near-interface C dangling bond backed by three Si, SiO$_2$ on 4H-SiC(11$\bar{2}$0), 0.8 Å into the 4H-SiC from interface 1, total charge 0, reaction: C• + H2 → C-H + H | r²SCAN (remark: one path at one site in one model; the same calculation in HSE06 missed its lab check) | energy of the initial state with respect to the neutral dangling bond plus free H$_2$: 0.21 eV | energy at the top of the minimum-energy path relative to the unreacted neutral dangling bond and isolated H$_2$: 0.56 eV | E$_{FS}$ − E(DB⁰) − E(H$_2$, gas): 0.20 eV | reaction energy referenced to isolated reactants, with the products fully separated: 0.26 eV
the gas-phase dissociative electron attachment e⁻ + TaCl4I → TaCl3I⁻ + Cl | CCSD(T)//ωB97X-D3(BJ) (remark: not checked against measurements) | E$_{th}$ (thermochemical, 0 K): 1.54 eV